{"formula": "reaction C6H6* → cyclo[CCHCHCHCHCH]* + H* on Ru/Si-terminated CsCl-type RuSi(110) precovered with 14.4 Si per nm²", "case": "A = 0.97 nm²", "xc": "harmonic transition-state theory on r2SCAN+rVV10//rev-vdW-DF2", "remark": "the same calculation in rev-vdW-DF2 missed its lab check on clean surfaces' barriers; the surface itself rearranges", "log10 of the reverse rate coefficient in s⁻¹ per surface site at 300 °C, for unit coverages of the reacting species": 1.5}
{"formula": "O3* → O2* + O* on Ir(211) precovered with 1.8 CH2CHCH2/nm²", "case": "A = 1.09 nm²", "xc": "harmonic transition-state theory on optB88-vdW//rev-vdW-DF2", "remark": "the same calculation in rev-vdW-DF2 missed its lab check on clean surfaces' barriers; no saddle, as the path falls straight to the products", "log10 of the reverse rate coefficient in s⁻¹ per surface site at 300 °C, for unit coverages of the reacting species": -11.4, "log10 of the reactive sticking probability at 300 °C, assuming no blocking by the layer": 0.0}
{"formula": "reaction of adsorbed NH3 with adsorbed F to give adsorbed NH2 and adsorbed HF on Rh(111) pre-covered with 11.9 F atoms per nm²", "case": "A = 1.01 nm²", "xc": "harmonic transition-state theory on optB88-vdW//rev-vdW-DF2", "remark": "the same calculation in rev-vdW-DF2 missed its lab check on clean surfaces' barriers; an adsorbed state may be short-lived; the layer rearranges into a higher form than its reference, and a lower one may exist; the barrier may be too high, as the path starts above the reactants' lowest state; the saddle has no imaginary mode on a rigid slab", "log10 of the reverse rate coefficient in s⁻¹ per surface site at 300 °C, for unit coverages of the reacting species": 0.3}
{"formula": "the reaction CH3* → CH2* + H* on Si-terminated CoSi2(111) precovered with 5.4 CH3 per nm²", "case": "1.12 nm² cell", "xc": "harmonic transition-state theory on RPBE//rev-vdW-DF2", "remark": "the surface itself rearranges; counts from the reactant's rearranged layer", "log10 of the reverse rate coefficient in s⁻¹ per surface site at 300 °C, for unit coverages of the reacting species": 7.5}
{"formula": "reaction Ni(CH2CHCH2)(Cp)* → Ni(CH2CHCH)(Cp)* + H* on Ni/Si-terminated NiSi(010) (axes b < a < c)", "xc": "harmonic transition-state theory on r2SCAN+rVV10//rev-vdW-DF2", "remark": "the same calculation in rev-vdW-DF2 missed its lab check on barriers; an adsorbate's ring lies on the surface, and has nearly left its metal", "log10 of the reverse rate coefficient in s⁻¹ per surface site at 300 °C, for unit coverages of the reacting species": -1.1}
{"formula": "reaction Mo(cyclo[CCHCHCHCH])(Cp)* → Mo(Cp)* + cyclo[CCHCHCHCH]* on Mo/Si-terminated tetragonal MoSi2(110)", "xc": "harmonic transition-state theory on RPBE//rev-vdW-DF2", "remark": "the saddle has no imaginary mode on a rigid slab", "log10 of the reverse rate coefficient in s⁻¹ per surface site at 300 °C, for unit coverages of the reacting species": 6.9}
{"formula": "reaction Mo(C6H6)* → Mo(cyclo[CCHCHCHCHCH])* + H* on Si-terminated Mo3Si(110) precovered with 17.7 Si per nm²", "case": "A = 1.35 nm²", "xc": "harmonic transition-state theory on rev-vdW-DF2", "remark": "this method missed its lab check on clean surfaces' barriers; the surface itself rearranges; the layer rearranges into a lower form than its reference; the barrier may be far too high, as the path may not begin at the reactant's lowest pose; the search may have missed a lower arrangement of the layer; the barrier may be too low, as DFT didn't follow the whole path", "log10 of the reverse rate coefficient in s⁻¹ per surface site at 300 °C, for unit coverages of the reacting species": -0.1}
{"formula": "TiI2* dissociation to TiI* + I* on the Ti5Si3(0001) surface exposing both Si and Ti", "xc": "harmonic transition-state theory on rev-vdW-DF2", "remark": "this method missed its lab check on barriers; the program warned about an electronic state", "log10 of the reverse rate coefficient in s⁻¹ per surface site at 300 °C, for unit coverages of the reacting species": 7.3}
{"formula": "elementary step NiCl2(ads) + Si(ads) → NiCl(ads) + SiCl(ads) on Si-terminated NiSi2(111) at a precoverage of 15.6 Si nm⁻²", "case": "A = 1.15 nm²", "xc": "harmonic transition-state theory on r2SCAN+rVV10//rev-vdW-DF2", "remark": "the same calculation in rev-vdW-DF2 missed its lab check on clean surfaces' barriers; an adsorbed state may be short-lived; the surface itself rearranges; a lower path, on which other bonds change too, may exist; the path may rise further; only an estimate, as no saddle converged", "log10 of the reverse rate coefficient in s⁻¹ per surface site at 300 °C, for unit coverages of the reacting species": 3.7}
{"formula": "Al(CH3)3(a) → Al(CH3)2(a) + CH3(a) on Al-terminated Al3Ti(110) with 3.6 adsorbed N(CH3)2 per nm²", "case": "A = 1.4 nm²", "xc": "harmonic transition-state theory on rev-vdW-DF2", "remark": "this method missed its lab check on clean surfaces' barriers; the layer rearranges into a higher form than its reference, and a lower one may exist; an adsorbed state may be short-lived; the barrier may be far too high, as the top wasn't joined to the reactant; no saddle, as the path falls straight to the products; further bonds break past the saddle", "log10 of the reverse rate coefficient in s⁻¹ per surface site at 300 °C, for unit coverages of the reacting species": 3.3}
{"formula": "loss of one F atom from adsorbed SiHF3 to the surface, forming SiHF2* and F*, on Si-terminated Mo5Si3(110)", "xc": "harmonic transition-state theory on RPBE//rev-vdW-DF2", "log10 of the reverse rate coefficient in s⁻¹ per surface site at 300 °C, for unit coverages of the reacting species": -2.0, "log10 of the reaction probability per gas-surface collision at 300 °C": -14.7}
{"formula": "the reaction CH2C(CH)NH2* → CH2C(CH)NH* + H* on Al/Cu-terminated θ-CuAl2(101)", "xc": "harmonic transition-state theory on rev-vdW-DF2", "remark": "this method missed its lab check on barriers; a pose that displaces a surface atom is lower", "log10 of the reverse rate coefficient in s⁻¹ per surface site at 300 °C, for unit coverages of the reacting species": 2.0}
{"formula": "SiH3CH3* scission to SiH2CH3* + H* on Si-terminated IrSi (011) (axis convention b < a < c) precovered by 5.1 F nm⁻²", "case": "A = 1.57 nm²", "xc": "harmonic transition-state theory on r2SCAN+rVV10//rev-vdW-DF2", "remark": "the same calculation in rev-vdW-DF2 missed its lab check on clean surfaces' barriers", "log10 of the reverse rate coefficient in s⁻¹ per surface site at 300 °C, for unit coverages of the reacting species": -4.1}
{"formula": "reaction SiH3CH3* → CH3* + SiH3* on Ni-terminated δ-Ni2Si(100) (axes b < a < c) precovered with 7.6 CH3 per nm²", "case": "A = 1.05 nm²", "xc": "harmonic transition-state theory on RPBE//rev-vdW-DF2", "remark": "the layer rearranges into a higher form than its reference, and a lower one may exist; the search may have missed a lower arrangement of the layer; only an estimate, as no saddle converged", "log10 of the reverse rate coefficient in s⁻¹ per surface site at 300 °C, for unit coverages of the reacting species": 6.2, "log10 of the reactive sticking probability at 300 °C, assuming no blocking by the layer": -36.5}
{"formula": "CH3CH2OH* → CH3CHOH* + H* on Ru(0001) precovered with 9.8 CO/nm²", "case": "A = 1.02 nm²", "xc": "harmonic transition-state theory on rev-vdW-DF2", "remark": "this method missed its lab check on clean surfaces' barriers; includes a transfer of charge that depends on the cell, and is probably overstated; the barrier may be too high, as the path starts above the reactants' lowest state", "log10 of the reverse rate coefficient in s⁻¹ per surface site at 300 °C, for unit coverages of the reacting species": 1.9}
{"formula": "reaction C6H6* → cyclo[CCHCHCHCHCH]* + H* on Si-terminated tetragonal WSi2(112) precovered with 14.5 Si per nm²", "case": "A = 1.24 nm²", "xc": "harmonic transition-state theory on rev-vdW-DF2", "remark": "this method missed its lab check on clean surfaces' barriers; the surface itself rearranges; the layer rearranges into a lower form than its reference; the search may have missed a lower arrangement of the layer", "log10 of the reverse rate coefficient in s⁻¹ per surface site at 300 °C, for unit coverages of the reacting species": -1.5}